Computed values

1. Sc5Fe2Cu (Fmmm), copper-site silver (Ag_Cu), on 1 of 4 sublattice sites: r²SCAN cell parameter a 9.533 angstrom, unit cell dimension b 9.543 angstrom, cell length c 13.28 angstrom, average of the 8 shortest interatomic distances from the doping site 2.953 angstrom, relative change in volume per atom 1.155 %
2. ScHfNi (Pnma): optB86b-vdW density of states within about 0.4 eV of the Fermi energy 0.778 states/eV per atom
3. MgCd4Zn3S8 (P3m1), sulfur-site arsenic (As_S) (site 5 of 8), on 1 of 24 sublattice sites: r²SCAN (remark: doubtful: the moment doesn't fit the electron count, so bands are partly filled on this k-mesh) total magnetic moment per cell 0.752 μ_B, max. atomic spin moment ms 0.206 μ_B
4. RuCoGaSi (F-43m), neutral ruthenium-on-cobalt antisite defect (Ru_Co), 32-atom supercell, elemental reference states: r²SCAN formation energy -0.97 eV
5. EuLaI4 (C2/c), europium-site strontium (Sr_Eu), on 1 of 4 sublattice sites: HSE06 electron spin polarization in an energy window around EF 14.75 %, total magnetic moment per cell 21.63 μ_B, max. atomic spin moment ms 6.995 μ_B
6. Ir5Rh4Co (P4/mmm), Ag substituting for Ir (site 2 of 3), 20% Ag: PBEsol density of states within about 0.4 eV of the Fermi energy 1.161 states/eV per atom, electron spin polarization in an energy window around EF -4.76 %, total magnetic moment per cell 1.522 μ_B, max. atomic spin moment ms 1.421 μ_B
7. Ta12Cr(10-11) surface (R-3m), d_slab = 13.8 Å: rMS-RPBEl density of states within about 0.2 eV of the Fermi energy 1.015 states/eV per atom
8. MgMo2O5 (Cmcm), oxygen-site chlorine (Cl_O) (next to 1 Mg and 3 Mo), on 1 of 30 sublattice sites: BEEF-vdW (remark: doubtful: the cells may differ in a second way, such as a distortion that only some of them made, so their differences needn't come from the stated change) density of states within about 0.4 eV of the Fermi energy 0.338 states/eV per atom
9. BaAl2S4(100) surface (I422), d_slab = 3.8 Å: MACE-MPA-0 (machine-learned potential) surface energy 0.29 J m-2
10. Fr4K2I3Cl3 (P-3m1): r²SCAN elastic constant C33 17.32 GPa, elastic constant C44 9.90 GPa, excess enthalpy over a mechanical mixture of P-3m1 Fr2KI3 and P-3m1 Fr2KCl3 13.49 meV per atom, Poisson's ratio (Voigt–Reuss–Hill average) 0.309, longitudinal sound speed in the polycrystalline material 2.133 km s⁻¹, transverse sound velocity vt of the polycrystalline aggregate 1.122 km s⁻¹
11. MnCo2(001) surface (Cmcm), d_slab = 3.9 Å: PBEsol density of states within about 0.2 eV of the Fermi energy 1.421 states/eV per atom, electron spin polarization in an energy window around EF 11.83 %, max. atomic spin moment ms 1.156 μ_B
12. BaAg6P2 (P4/mmm): rev-vdW-DF2 density of states within about 0.4 eV of the Fermi energy 0.268 states/eV per atom